With DFT (PBEsol), we obtain for GaAl2N3 [Cm] (Cm-type order, 39% pairs of dissimilar atoms) an E_f of -1.22 eV/atom.

With DFT (PBE), we obtain for TiRuSi2 [P4/mmm] an E_f of -0.43 eV/atom.